Simulation summary

We ran r2SCAN+rVV10 on SrAs2Se4 (P1, #1) and found that its density of states effective mass for electrons is 0.75 mₑ, its 300 K effective density of conduction-band states NC is 1.6e+19 per cm³, its E_CB2 − E_CB1 is 0.49 eV, its effective mass of holes is 1.2 mₑ, its hole DOS mass mdh is 3.2 mₑ and its effective density of states in the valence band at 300 K is 1.4e+20 per cm³. When K2LiBe2F7 (P-421m, #113) is calculated with DFT (r2SCAN), the density of states effective mass for electrons is 0.64 mₑ, the 300 K effective density of conduction-band states NC is 1.3e+19 per cm³, the E_CB2 − E_CB1 is 1.85 eV, the effective mass of holes is 13 mₑ, the hole DOS mass mdh is 12 mₑ and the effective density of states in the valence band at 300 K is 1e+21 per cm³. We ran r2SCAN+rVV10 on PrHI2 (R3m, #160) and found that its density of states effective mass for electrons is 3.4 mₑ, its 300 K effective density of conduction-band states NC is 1.6e+20 per cm³, its E_CB2 − E_CB1 is 0.43 eV, its effective mass of holes is 1.1 mₑ, its hole DOS mass mdh is 1.4 mₑ and its effective density of states in the valence band at 300 K is 4.3e+19 per cm³. We ran r2SCAN+U on Ba2NiTcO6 (R-3m) and found that its density of states effective mass for electrons is 7.4 mₑ, its 300 K effective density of conduction-band states NC is 5.1e+20 per cm³, its CB1–CB2 separation within the CBM spin channel is 0.00 eV, its spin splitting between the conduction band edges is 0.32 eV, its effective mass of holes is 9.1 mₑ and its hole DOS mass mdh is 10 mₑ. We ran r2SCAN+U on RbKUF6 (P-31c, #163) and found that its density of states effective mass for electrons is 28 mₑ, its 300 K effective density of conduction-band states NC is 3.7e+21 per cm³, its CB1–CB2 separation within the CBM spin channel is 0.00 eV, its spin splitting between the conduction band edges is 0.63 eV, its hole DOS mass mdh is 31 mₑ and its effective density of states in the valence band at 300 K is 4.3e+21 per cm³. We ran r2SCAN+rVV10 on C19H14FNO2 (P-1) and found that its density of states effective mass for electrons is 9.9 mₑ, its 300 K effective density of conduction-band states NC is 7.9e+20 per cm³, its E_CB2 − E_CB1 is 0.00 eV, its effective mass of holes is 9.5 mₑ, its hole DOS mass mdh is 8.5 mₑ and its effective density of states in the valence band at 300 K is 6.3e+20 per cm³. When CdAs2O6 (P-31m, #162) is calculated with DFT (r2SCAN), the density of states effective mass for electrons is 0.29 mₑ, the 300 K effective density of conduction-band states NC is 3.9e+18 per cm³, the E_CB2 − E_CB1 is 2.92 eV, the effective mass of holes is 2.1 mₑ, the hole DOS mass mdh is 8.5 mₑ and the effective density of states in the valence band at 300 K is 6.3e+20 per cm³. We ran r2SCAN+rVV10 on InGaThBr6 (P-31c, #163) and found that its density of states effective mass for electrons is 20 mₑ, its 300 K effective density of conduction-band states NC is 2.3e+21 per cm³, its E_CB2 − E_CB1 is 0.00 eV, its effective mass of holes is 1.1 mₑ, its hole DOS mass mdh is 1.2 mₑ and its effective density of states in the valence band at 300 K is 3.2e+19 per cm³. We ran r2SCAN+rVV10 on ZnIn2TeS3 (P1, #1) and found that its density of states effective mass for electrons is 0.19 mₑ, its 300 K effective density of conduction-band states NC is 2.1e+18 per cm³, its E_CB2 − E_CB1 is 1.29 eV, its effective mass of holes is 0.53 mₑ, its hole DOS mass mdh is 0.93 mₑ and its effective density of states in the valence band at 300 K is 2.3e+19 per cm³. When PbGaIO6 (P312) is calculated with DFT (r2SCAN), the density of states effective mass for electrons is 0.53 mₑ, the 300 K effective density of conduction-band states NC is 9.6e+18 per cm³, the E_CB2 − E_CB1 is 2.83 eV, the effective mass of holes is 0.70 mₑ, the hole DOS mass mdh is 1.1 mₑ and the effective density of states in the valence band at 300 K is 3e+19 per cm³. When Rb2NaUS4 (P2/m, #10) is calculated with r2SCAN+rVV10, the density of states effective mass for electrons is 17 mₑ, the 300 K effective density of conduction-band states NC is 1.8e+21 per cm³, the CB1–CB2 separation within the CBM spin channel is 0.00 eV, the hole DOS mass mdh is 28 mₑ, the effective density of states in the valence band at 300 K is 3.8e+21 per cm³ and the ΔE to next VB (same spin) is 0.24 eV. We ran r2SCAN+rVV10 on C12H17ClN2OS (P-1, #2) and found that its density of states effective mass for electrons is 9.7 mₑ, its 300 K effective density of conduction-band states NC is 7.6e+20 per cm³, its E_CB2 − E_CB1 is 0.01 eV, its hole DOS mass mdh is 16 mₑ, its effective density of states in the valence band at 300 K is 1.6e+21 per cm³ and its energy separation between the two highest valence bands is 0.33 eV. When MgMn2O4 (I41/a, #88) is calculated with r2SCAN+U, the density of states effective mass for electrons is 2.7 mₑ, the 300 K effective density of conduction-band states NC is 1.1e+20 per cm³, the CB1–CB2 separation within the CBM spin channel is 0.22 eV, the effective mass of holes is 2.5 mₑ, the hole DOS mass mdh is 9.5 mₑ and the effective density of states in the valence band at 300 K is 7.4e+20 per cm³. When Cs3NaNp3S8 (R-3m) is calculated with r2SCAN+rVV10, the density of states effective mass for electrons is 5.7 mₑ, the 300 K effective density of conduction-band states NC is 3.4e+20 per cm³, the CB1–CB2 separation within the CBM spin channel is 0.00 eV, the spin splitting between the conduction band edges is 0.12 eV, the effective mass of holes is 4.3 mₑ and the hole DOS mass mdh is 3.7 mₑ. We ran r2SCAN+rVV10 on BeInCl3 (C2/m, #12) and found that its density of states effective mass for electrons is 0.58 mₑ, its 300 K effective density of conduction-band states NC is 1.1e+19 per cm³, its E_CB2 − E_CB1 is 0.58 eV, its effective mass of holes is 1.3 mₑ, its hole DOS mass mdh is 2.2 mₑ and its effective density of states in the valence band at 300 K is 8e+19 per cm³. We ran r2SCAN+rVV10 on AsS5Cl (P1, #1) and found that its density of states effective mass for electrons is 2.0 mₑ, its 300 K effective density of conduction-band states NC is 7.3e+19 per cm³, its E_CB2 − E_CB1 is 0.27 eV, its effective mass of holes is 1.3 mₑ, its hole DOS mass mdh is 2.6 mₑ and its effective density of states in the valence band at 300 K is 1e+20 per cm³. We ran r2SCAN+rVV10 on Sr2OSe (P4/nmm) and found that its density of states effective mass for electrons is 0.51 mₑ, its 300 K effective density of conduction-band states NC is 9e+18 per cm³, its E_CB2 − E_CB1 is 0.38 eV, its effective mass of holes is 1.1 mₑ, its hole DOS mass mdh is 4.5 mₑ and its effective density of states in the valence band at 300 K is 2.4e+20 per cm³. We ran r2SCAN+rVV10 on Cs4OCl2 (C2/m) and found that its density of states effective mass for electrons is 0.44 mₑ, its 300 K effective density of conduction-band states NC is 7.3e+18 per cm³, its E_CB2 − E_CB1 is 0.62 eV, its effective mass of holes is 4.7 mₑ, its hole DOS mass mdh is 10 mₑ and its effective density of states in the valence band at 300 K is 8.4e+20 per cm³. We ran DFT (r2SCAN) on LiBiIn2O6 (R3, #146) and found that its density of states effective mass for electrons is 0.26 mₑ, its 300 K effective density of conduction-band states NC is 3.4e+18 per cm³, its E_CB2 − E_CB1 is 3.68 eV, its effective mass of holes is 4.3 mₑ, its hole DOS mass mdh is 15 mₑ and its effective density of states in the valence band at 300 K is 1.5e+21 per cm³. When BaBi2Nb2O9 (Cmc21, #36) is calculated with DFT (r2SCAN), the density of states effective mass for electrons is 1.6 mₑ, the 300 K effective density of conduction-band states NC is 5e+19 per cm³, the E_CB2 − E_CB1 is 0.04 eV, the effective mass of holes is 3.8 mₑ, the hole DOS mass mdh is 4.7 mₑ and the effective density of states in the valence band at 300 K is 2.5e+20 per cm³. We ran DFT (r2SCAN) on LiCePO (P4/nmm, #129) and found that its density of states effective mass for electrons is 35 mₑ, its 300 K effective density of conduction-band states NC is 5.3e+21 per cm³, its E_CB2 − E_CB1 is 0.00 eV, its effective mass of holes is 0.52 mₑ, its hole DOS mass mdh is 0.91 mₑ and its effective density of states in the valence band at 300 K is 2.2e+19 per cm³. We ran r2SCAN+rVV10 on C7H3N4I (P21, #4) and found that its density of states effective mass for electrons is 11 mₑ, its 300 K effective density of conduction-band states NC is 8.7e+20 per cm³, its E_CB2 − E_CB1 is 0.00 eV, its effective mass of holes is 2.4 mₑ, its hole DOS mass mdh is 2.3 mₑ and its effective density of states in the valence band at 300 K is 9e+19 per cm³. We ran DFT (r2SCAN) on CaO3 (Aea2, #41) and found that its density of states effective mass for electrons is 1.6 mₑ, its 300 K effective density of conduction-band states NC is 5.1e+19 per cm³, its E_CB2 − E_CB1 is 0.13 eV, its effective mass of holes is 2.1 mₑ, its hole DOS mass mdh is 2.1 mₑ and its effective density of states in the valence band at 300 K is 7.4e+19 per cm³. When Cs2CaCdCl6 (Fm-3m) is calculated with r2SCAN+rVV10, the density of states effective mass for electrons is 0.45 mₑ, the 300 K effective density of conduction-band states NC is 7.5e+18 per cm³, the E_CB2 − E_CB1 is 1.75 eV, the effective mass of holes is 2.4 mₑ, the hole DOS mass mdh is 9.0 mₑ and the effective density of states in the valence band at 300 K is 6.8e+20 per cm³. We ran r2SCAN+rVV10 on C6H2O2F4 (P21/c) and found that its density of states effective mass for electrons is 0.61 mₑ, its 300 K effective density of conduction-band states NC is 1.2e+19 per cm³, its E_CB2 − E_CB1 is 1.27 eV, its effective mass of holes is 8.8 mₑ, its hole DOS mass mdh is 20 mₑ and its effective density of states in the valence band at 300 K is 2.3e+21 per cm³. We ran r2SCAN+rVV10 on PbYGaCl6 (P42nm, #102) and found that its density of states effective mass for electrons is 2.5 mₑ, its 300 K effective density of conduction-band states NC is 1e+20 per cm³, its E_CB2 − E_CB1 is 0.00 eV, its effective mass of holes is 2.5 mₑ, its hole DOS mass mdh is 2.5 mₑ and its effective density of states in the valence band at 300 K is 1e+20 per cm³. We ran DFT (r2SCAN) on Sr2MgUO6 (P21/c) and found that its density of states effective mass for electrons is 43 mₑ, its 300 K effective density of conduction-band states NC is 7.2e+21 per cm³, its E_CB2 − E_CB1 is 0.00 eV, its effective mass of holes is 5.9 mₑ, its hole DOS mass mdh is 12 mₑ and its effective density of states in the valence band at 300 K is 9.9e+20 per cm³. When Ni2Mo3O8 (P63mc, #186) is calculated with r2SCAN+U, the density of states effective mass for electrons is 17 mₑ, the 300 K effective density of conduction-band states NC is 1.8e+21 per cm³, the CB1–CB2 separation within the CBM spin channel is 0.00 eV, the effective mass of holes is 3.7 mₑ, the hole DOS mass mdh is 5.4 mₑ and the effective density of states in the valence band at 300 K is 3.2e+20 per cm³. We ran r2SCAN+rVV10 on C14H15BrN2O (P21, #4) and found that its density of states effective mass for electrons is 11 mₑ, its 300 K effective density of conduction-band states NC is 8.8e+20 per cm³, its E_CB2 − E_CB1 is 0.00 eV, its effective mass of holes is 8.3 mₑ, its hole DOS mass mdh is 8.8 mₑ and its effective density of states in the valence band at 300 K is 6.5e+20 per cm³. When C20H6F12O12S4 (P-1, #2) is calculated with r2SCAN+rVV10, the density of states effective mass for electrons is 7.1 mₑ, the 300 K effective density of conduction-band states NC is 4.7e+20 per cm³, the E_CB2 − E_CB1 is 0.77 eV, the effective mass of holes is 11 mₑ, the hole DOS mass mdh is 8.5 mₑ and the effective density of states in the valence band at 300 K is 6.2e+20 per cm³. We ran r2SCAN+rVV10 on BaBiBSe4 (P21/m, #11) and found that its density of states effective mass for electrons is 1.3 mₑ, its 300 K effective density of conduction-band states NC is 3.9e+19 per cm³, its E_CB2 − E_CB1 is 0.17 eV, its effective mass of holes is 0.79 mₑ, its hole DOS mass mdh is 1.0 mₑ and its effective density of states in the valence band at 300 K is 2.6e+19 per cm³. When Gd6RhCl10 (P-1) is calculated with r2SCAN+rVV10, the density of states effective mass for electrons is 8.3 mₑ, the 300 K effective density of conduction-band states NC is 6e+20 per cm³, the CB1–CB2 separation within the CBM spin channel is 0.26 eV, the effective mass of holes is 2.7 mₑ, the hole DOS mass mdh is 2.9 mₑ and the effective density of states in the valence band at 300 K is 1.3e+20 per cm³.